Simulation summary

ωB97M-V//ωB97X-D3(BJ) run on gaseous Mo(CO)(PMe3)⁻, anion of: carbonyl(trimethylphosphine)molybdenum (remark: a ground state's spin is unsure; spin-contaminated) finished: GS spin multiplicity = 2
PBE0-D3(BJ)/SMD//B3LYP-D4 run on the aqueous oxidation of the Si-C bond of Si(OH)3-CH3 (a cluster model of a low-k organosilicate) by HO2⁻, 3 further explicit waters, etchant at 1 mol/L, multistep oxidation (remark: this method missed its lab check) finished: Δ‡G at 25 °C (greatest increase from the reactants or any preceding local minimum) = 114.3 kJ/mol, log10(k_Eyring/s⁻¹) per bond at 25 °C with 1 mol/L etchant = -7.2
r2SCAN+rVV10 on r2SCAN geometries run on an extra Sn atom in organosilicate glass (SiCOH) with two methyl groups to three Si, mean over cells' lowest sites (remark: not checked against measurements; the glass is a bond-switching model) finished: ε(2+/+) − E_v = 1.92 eV, ε(+/0) − E_v = 2.84 eV
DFT-r2SCAN run on NiYGe (space group Pnma, orthorhombic), r2SCAN-relaxed structure, b < a < c finished: ballistic conductance per unit area across the (001) plane = 0.375 ×10¹⁵ S/m², ballistic conductance per unit area across the (100) plane = 0.412 ×10¹⁵ S/m², ballistic conductance per unit area across the (010) plane = 0.590 ×10¹⁵ S/m², ballistic conductance per unit area across the (110) plane = 0.544 ×10¹⁵ S/m², ballistic conductance per unit area across the (101) plane = 0.400 ×10¹⁵ S/m², ballistic conductance per unit area across the (011) plane = 0.553 ×10¹⁵ S/m²